Computed values

| Crystal | System | Functional | Remark | E_ads of the molecule (negative = bound) [eV] |
|---|---|---|---|---|
| amorphous Si3N4 with 4.3 NH2 and 4.3 NH per nm² | H2 adsorbed on a full inhibitor layer of CF3COOH (bound by CF3COOH + NH2* → C2O2F3* + NH3; 3.4 per nm²), 1.16 nm² cell | HSE06-D3(BJ)//r²SCAN+rVV10 | r2SCAN+rVV10 missed its lab check on layers' densities and losses; one patch of a glass that a learned potential made; the slab has a lower form | -0.12 |
| a-SiO2 (4.1 OH/nm²) | isopropoxodimethylaluminium adsorbed, 1.45 nm² cell | r²SCAN+rVV10 | not checked against measurements; one patch of a glass that a learned potential made; the reference surface relaxed to a lower form; the slab has a lower form | -1.82 |
| clean Ru(0001) | H2O adsorbed on a full inhibitor layer of hexamethyldisilazane (bound by SiMe3(NHSiMe3) → Si2C6H18N* + ½ H2; 1.9 per nm²), 1.57 nm² cell | r²SCAN+rVV10 | this method missed its lab check on layers' densities and losses | -0.56 |
| bare Cu(111) | H2 adsorbed on a full inhibitor layer of pivalic acid (bound by tBuCOOH → C5H9O2* + ½ H2; 3.4 per nm²), 1.48 nm² cell | r²SCAN+rVV10 | this method missed its lab check on layers' densities and losses | -0.24 |